Within DFT-PBEsol, PtAgF6 (space group R-3) (started as R-3) is found to have a V/N of 13.8 Å³/atom.
Within rev-vdW-DF2, TiSnPtS6 (titanium tin platinum sulfide) (space group R3) (+2% biaxial strain in the (0001) plane) (remark: doubtful: the gap is so narrow that the bands may be inverted) is found to have a conduction-band effective mass of 1.24 m_0.